Calculated properties

compound	symmetry	system	theory	remark	result
theta-Al2O3	-	Hf_Al-H_i associate, charge 0, Cs symmetry, local vibrational mode: the 2nd highest of 3	r2SCAN	-	mode frequency (harmonic) 1478 1/cm; harmonic wavenumber for a supercell of 100 lattice sites with single-k-point sampling 1481 1/cm; ω_harm (defect H → D) 1081 1/cm; harmonic frequency ω with an O atom 2.18 Å away from the defect's H labeled as ¹⁸O instead of ¹⁶O 1475 1/cm
Cl penetration into γ-TiAl through its Al-terminated (110) surface	-	indices of the four-atom cell, 1.5 Cl atoms/nm², from its most stable site on the surface to that up to 2.15 Å deep	rev-vdW-DF2	not checked against measurements; the saddle leads to a state with a displaced host atom	overall energy barrier without zero-point correction 3.92 eV; ΔZPE‡ 0.01 eV; rate prefactor ν at 300 °C 7.1e+11 s⁻¹
cubic Nb	Im-3m, #229	vacancy-assisted Be migration, substituting for Nb, as a complex with a vacant Nb site	RPBE on r2SCAN geometries	the same calculation in r2SCAN missed its lab check on differences between solutes	activation energy of diffusion with equilibrium vacancies 3.12 eV; Ea for diffusion at constant cv 0.50 eV
4H-SiC	P63mc	Sc on Si's site next to interstitial O, 4H polytype, charge 0, spin 1/2, on the quasi-cubic site of Si, about Cs symmetry, nucleus: O with 1 C at 1.36 Å, 1 Si at 1.66 Å and 1 Sc at 2.03 Å, part of the defect, 1.36 Å from the atom with the most spin	HSE06	-	principal component of A(¹⁷O) with the smallest absolute value 0.81 MHz; ¹⁷O HFC principal value Aii (second largest in magnitude) 2.00 MHz; ¹⁷O A-tensor eigenvalue of largest magnitude -38.2 MHz; core spin-polarisation contribution to A_iso(¹⁷O) 8.91 MHz
Hf0.5Zr0.5O2/SiO2 gate stack on Si(001)	-	O vacancy (charge 0; 2.8 Å into the amorphous Hf0.5Zr0.5O2 from the SiO2/Hf0.5Zr0.5O2 interface nearest the channel's lower face; nearest its centre are Hf at 2.1 Å, Zr at 2.1 Å and Zr at 2.3 Å) in a stack	PBEsol on HSE06 geometries	atoms' shifts narrowly missed their lab check; one small model of the interface	initial-state contribution to the defect-induced O 1s binding-energy shift ΔEB of an individual atom 2.6 Å from the defect center (algebraically lower of 2 distinct shifts at that distance) 0.05 eV; initial-state ΔBE(O 1s) due to the defect (single atom, higher ΔBE of 2 site types 2.6 Å from defect center) 0.12 eV; initial-state shift in the 1s binding energy of one oxygen atom caused by the defect centered 2.7 Å away 0.09 eV; initial-state shift in the 1s binding energy of one oxygen atom caused by the defect centered 2.9 Å away 0.03 eV; defect-induced O 1s XPS binding energy shift in the initial-state approximation, averaged over 2 atoms located 3.0 Å from the center of the defect -0.01 eV; initial-state shift in the 1s binding energy of one oxygen atom caused by the defect centered 3.4 Å away -0.01 eV
zinc-blende AlAs	F-43m	Be on Al's site next to a vacancy of As, charge -1, Cs symmetry	r2SCAN	-	mean bond length d_Be–As from the defect Be to its 3 nearest As atoms (64-atom host supercell, 1×1×1 k-mesh) 2.224 Å; total spin moment m_spin 1 μ_B
hafnon (HfSiO4)	-	B_Si-F_O associate, charge +1, spin 1/2, about Cs symmetry, nucleus: Hf with 8 O at 2.10 to 2.31 Å, 4.01 Å from the atom with the most spin	PBEsol on HSE06 geometries	-	atomic spin population (Voronoi partitioning) 0.002 electrons
CH3NH2 adsorbed on Si/Ti-terminated Ti5Si3(0001)	-	-	optB88-vdW//rev-vdW-DF2	the same calculation in rev-vdW-DF2 missed its lab check; the program warned about an electronic state	surface binding energy of the adsorbate, Eb (negative if bound) -1.44 eV; E_f [CH4(g)/NH3(g)/H2(g) reference] -0.41 eV
amorphous In-Zn oxide (In:Zn = 5:1)	-	O atom (neighbours Zn at 1.89 Å (which has 4 O), In at 2.13 Å (6 O), In at 2.19 Å (6 O), In at 2.23 Å (5 O)), defect-free, quenched sample 5, 1 eV broadening, energy scale calibrated to ZnO's measured peak	r2SCAN with a full core hole	such values missed their lab check; a learned potential made the glass	photon energy at which the O K-edge absorption cross section first reaches 0.25 Mb 531.84 eV; O K-edge absorption centroid position in the 528–548 eV window 538.67 eV; O K-edge NEXAFS peak position (1st of 2) 534.3 eV; O K-edge absorption peak energy (2nd of 2 peaks) 539.1 eV
a single Pt adatom on Rh(111)	-	-	RPBE	the same calculation in r2SCAN+rVV10 missed its lab check on metal adatoms	energy change on adsorbing an isolated atom on the surface (negative if bound) -4.050 eV
amorphous In-Ga oxide (In:Ga = 1:2)	-	Ga atom (bonded to 6 O at 1.95 to 2.22 Å), defect-free, quenched sample 7	r2SCAN	such values missed their lab check; a learned potential made the glass	gallium-71 quadrupolar coupling C_Q 11.6 MHz; quadrupole asymmetry parameter η 0.78
a-InZnO (In:Zn = 1:3)	-	In atom (neighbours O at 2.07, 2.12 and 2.17 Å; H at 1.73 Å; nearest metal Zn at 3.23 Å; 1.73 Å from the defect) at an O vacancy holding one H (charge -1; as H on metal; the missing O was bonded to 3 In and 1 Zn; nearest metals Zn at 1.8 Å, In at 1.9 Å, Zn at 2.0 Å, In at 2.8 Å and In at 3.7 Å)	r2SCAN ΔSCF	not checked against measurements; a learned potential made the glass; it may ionize in a larger cell; metals trap two of the electrons, and in HSE06 such forms are almost never as stable as charge +1; includes a lasting rearrangement of the glass; without the cell's charged background, about 0.2 eV higher per unit of positive charge	core-electron binding energy shift ΔCEBE of In 3d from the In mean in the defect-free film -0.36 eV
O-modified Ru(10-10) (1.1 O nm⁻² added to the bare surface)	-	recoil ejection of O from the surface, T = 0 K, cell area A = 0.92 nm², outward recoil ⊥ surface, outermost O bound to 3 substrate Ru atoms	r2SCAN molecular dynamics	this method missed its lab check on differences between elements' cohesive energies; r2SCAN probably overstates the slab's magnetism; from the kinematics of one elastic head-on hit from behind, so not a sputtering threshold	binary-collision lower limit on the He ion energy needed for the threshold recoil 9.52 eV; binary-collision lower limit on the Ne ion energy needed for the threshold recoil 6.18 eV; binary-collision lower limit on the Ar ion energy needed for the threshold recoil 7.47 eV; binary-collision lower limit on the Kr ion energy needed for the threshold recoil 11.3 eV; binary-collision lower limit on the Xe ion energy needed for the threshold recoil 15.7 eV; critical electron-beam energy for recoil ejection 42.7 keV
α-quartz GeO2	P3121	Y on Ge's site, charge -1, atom: O with 1 Ge at 1.70 Å and 1 Y at 2.11 Å, 2.1 Å from the defect	r2SCAN	-	ground-state Bader charge of O -1.29 e; defect-induced change in the Bader charge on oxygen -0.03 e
hydroxylated monoclinic HfO2(-111), with 2.3 terminal OH and 2.3 bridging OH per nm²	-	band of the O-H stretch of hydrogen-bonded OH bonded to two Hf (one mode per cell) at the reacting site after the step O-H* + RuCp2 → O-Ru(C5H5)* + CpH, 1.3 nm² cell	PBEsol	such values missed their lab check in r2SCAN+rVV10; the product may have lower forms	harmonic normal-mode frequency 2829 1/cm
4-atom Nb cluster on the bare (001) surface of tetragonal, β-Mo2N-type W2N	-	unreacted with the surface	RPBE	the same calculation in r2SCAN+rVV10 missed its lab check; rests on an intact structure that is metastable against reacting with the surface; the surface is metastable, as it has a lower form	E(heaped or upright) − E(flat-lying) 2.29 eV
bare β-Ga2O3(010)	-	ordered monolayer of the thiol C6H6S (R-SH → RS* + H*, R = phenyl, H* on a surface anion), 2.91 molecules per nm², 2 per cell	r2SCAN+rVV10 on rev-vdW-DF2 geometries	not checked against measurements; the uncoated surface has a lower, rebuilt form	SAM formation energy per molecule vs the unfunctionalized surface and gas-phase precursor (negative if exothermic) -2.73 eV
h-BN	P6_3/mmc, #194	Mg_B-v_N associate, at the measured lattice, charge 0, atom: Mg with 3 N at 1.90 to 2.29 Å and 2 B at 2.44 Å, part of the defect	r2SCAN ΔSCF	such values missed their lab check, which had only other elements; the frozen core may make Mg's shifts 10 to 20% too large	Mg 2p XPS chemical shift vs. Mg on the B site (q = -1) 1.91 eV; initial-state Mg 2p binding-energy shift with respect to the Mg_B defect with charge -1 1.96 eV; final-state component of the Mg 2p CLS (vs. Mg_B with q = -1) -0.05 eV
diffusion of the interstitial N along the coincidence interface of Al-terminated θ-CuAl2(001) with N-terminated WC-type TaN(0001)	-	matched at 3:15 surface cells, rotated by 15°, TaN strained by 0.1% and -3.7%	PBEsol	the same calculation in r2SCAN missed its lab check; an idealized interface; some host atoms leave their sites in the lowest form	segregation energy of the defect from the CuAl2 lattice interior (negative = trapped at the boundary) -0.24 eV
SiCl4* dissociation to SiCl3* + Cl* over Si-precovered, Si-terminated NiSi2(111) (15.6 adatoms/nm²)	-	1.15 nm² surface supercell	rev-vdW-DF2	-	silicon-chlorine distance in the activated complex (bond being broken) 2.23 Å; ν_imag of the transition state (magnitude, slab frozen) 39 1/cm; transition-state net Bader charge of the adsorbate -0.52 e; ZPE difference between transition state and initial state -0.04 eV
cubic ordered AlSb0.75As0.25	P-43m, #215	Ru_i defect, ordered alloy	G0W0@r2SCAN + r2SCAN+rVV10 relaxation energies	a lower state may be missing; spin-orbit coupling matters here, and is left out; less sure for a partly filled d or f shell; not converged with the cell's size; not checked against measurements	charge-state transition level (+2/+1) referenced to the VBM 0.56 eV
Si(110), with one H on each top Si atom	-	ordered monolayer of the alkyne C14H26 (Si-H* + R-C≡CH → Si-CH=CHR*, R = dodecyl), 3.19 molecules per nm², 2 per cell	rev-vdW-DF2	not checked against measurements	SAM formation energy per molecule vs the unfunctionalized surface and gas-phase precursor (negative if exothermic) -2.98 eV; monolayer formation energy per unit area from the uncoated surface and the gas (negative if favourable) -9.5 eV/nm²
ordered Hf0.5Zr0.5O2	Pc, #7	H_i-H_i associate, polar orthorhombic phase, Hf and Zr in alternate (001) planes, charge -2, C1 symmetry, local vibrational mode: the 3rd highest of 6	r2SCAN	-	isotope shift of the harmonic frequency on replacing both H atoms of the defect with D -381.9 1/cm; harmonic H/D frequency ratio with both H atoms of the defect replaced by D 1.388
monoclinic ZrO2	P21/c	Cl on O's site next to Ga on Zr's site, charge +1, spin 1/2, on the O site with 3 Zr at a mean 2.09 Å, about C1 symmetry, nucleus: Zr with 7 O at 2.05 to 2.30 Å, 2.05 Å from the atom with the most spin	DD-PBE0 on HSE06 geometries	this charge is never the stable one; the isotropic part is numerically unsure by about 3 MHz; the isotropic part lacks core polarization	isotropic component of the ⁹¹Zr hyperfine tensor 12.1 MHz
the gas-phase ligand exchange WOCl4 + Ga(CH3)3 → WO(CH3)Cl3 + Ga(CH3)2Cl	-	-	PBE0-D3(BJ) on a saddle from the learned potential OrbMol-v2	not checked against measurements; DFT didn't confirm this saddle	electronic energy of the transition structure in step 1 of the 2-step singlet mechanism referenced to the isolated reactants -18.6 kJ mol⁻¹
borosilicate glass (BSG) with 4 B atoms per 15 Si atoms (Si30B8O72 cell)	-	reaction B-O + HCl → B-Cl + H-O of one molecule with one B-O bond, B–O site (1.37 Å, chosen for a low product energy), reactant complex: attacked B bonded to 3 O, leaving O to 2 B, angle 130° relative to the bond	r2SCAN+rVV10	the glass is a bond-switching model	partial charge of the attacked boron from Bader analysis 2.44 e; Bader charge on the leaving O atom -1.63 e; Bader charge on the Cl atom of the molecule -0.32 e; Bader charge of the transferred hydrogen 0.32 e
additional zirconium atom in the amorphous TiB2 matrix	-	initially placed in the largest voids and relaxed, averaged over sites	r2SCAN	a learned potential made the glass	net Bader charge on Zr at the saddle point of the lowest-barrier jump 1.14 e; Zr Bader volume in the transition state for the lowest-barrier migration hop 14.3 Å^3; local moment on the Zr atom at the top of the lowest migration barrier 0 μ_B; shortest interatomic distance to Zr at the saddle point of the minimum-barrier jump 2.27 Å
gaseous Nb(SH)3	-	name: tris(sulfanyl)niobium	G0W0@ωB97X-D3(BJ)//ωB97X-D3(BJ)	not checked against measurements	ionisation energy of occupied level 7, counted from the highest, degenerate levels grouped 11.1 eV; ionisation energy of occupied level 8, counted from the highest, degenerate levels grouped 11.5 eV; ionisation energy of occupied level 9, counted from the highest, degenerate levels grouped 11.7 eV; ionisation energy of occupied level 10, counted from the highest, degenerate levels grouped 14.1 eV; ionisation energy of occupied level 11, counted from the highest, degenerate levels grouped 14.3 eV; ionisation energy of occupied level 12, counted from the highest, degenerate levels grouped 21.9 eV
Ta(CH3)3Cl2(ads) → Ta(CH3)2Cl2(ads) + CH3(ads) on Al3Ta(110) (Al termination, H precoverage 17.2 nm⁻²)	-	1.4 nm² surface supercell	harmonic transition-state theory on rev-vdW-DF2	this method missed its lab check on clean surfaces' barriers; the surface itself rearranges; the layer rearranges into a higher form than its reference, and a lower one may exist; the search may have missed a lower arrangement of the layer; may include a further rebuilding of the surface; only an estimate, as no saddle converged; may be too fast, as any rise to the separated fragments isn't counted; DFT didn't follow the whole path	log10(kf/s⁻¹) at 200 °C 2.0; log10(kf/s⁻¹) at 300 °C 3.8; log10(kf/s⁻¹) at 400 °C 5.1
reaction Co(EtCp)2* + O* → Co(cyclo[C(CHCH3)CHCHCHCH])(EtCp)* + OH* on Co(0001)	-	-	RPBE//rev-vdW-DF2	this method puts whole depositions too far uphill; an adsorbate's ring lies on the surface, and has nearly left its metal	reaction energy for separately adsorbed reactants and products 1.00 eV
α-cristobalite SiO2(101) with 4.9 single silanols per nm²	-	band of the bend of OH bonded to Si (mixed with the Si-O stretch of OH bonded to Si; the lower in wavenumber of 2 such; one mode per cell) at the reacting site before the step O-HfCl3* + tBuOH → O-HfCl2(OtBu)* + HCl (earlier: HfCl4 binds at O-H and loses Cl as HCl), 1.6 nm² cell	rev-vdW-DF2	such values missed their lab check in r2SCAN+rVV10	harmonic normal-mode frequency 858 1/cm
a-SiOₓ (x = 1.5, Si44O66 model)	-	one He atom, lowest-energy solute site in one amorphous cell, centred 3.01 Å from the nearest atom of the solute-free host, minimum solute–host separation r(He–O) = 3.02 Å	rev-vdW-DF2 on r2SCAN+rVV10 geometries	not checked against measurements; the glass is a bond-switching model	solution energy (relative to the free gas, negative if bound) -0.05 eV